Crystal & System & Method & Remark & E$_B$, positive when bound, relative to interstitial H 5.8 Å deep in amorphous InGaZn$_4$O$_7$, E$_F$ = E$_{VBM}$ of amorphous InGaZn$_4$O$_7$ [eV] \\
\hline
N_O + H near the interface of amorphous HfO$_2$ on amorphous InGaZn$_4$O$_7$ & 6.7 Å into the amorphous InGaZn4O7 from interface 1 & HSE06 hybrid DFT & one site in one model; includes a wider rearrangement of the stack; an unsure charge correction; its depth differs with its charge; the passivant doesn't stay bonded at the defect; not checked against measurements & 0.72 \\